First-principles data

With r²SCAN+rVV10, we obtain for Sn₃Ag₃Se₈ [R3̄m] a volume of 25.4 Å³/atom.
With r2SCAN, we obtain for Cu₁₁HoSi [C2/m] a volume of 12.8 Å³/atom.
Calculations on the SnKTe₂ (211) surface [I4/mcm] with r2SCAN yield a surface energy of 0.15 J/m2.
Calculations on InYSe₂ [R3̄m] with HSE06 yield a calculated least direct gap of 2.07 eV and a calculated band gap with spin-orbit coupling of 1.17 eV.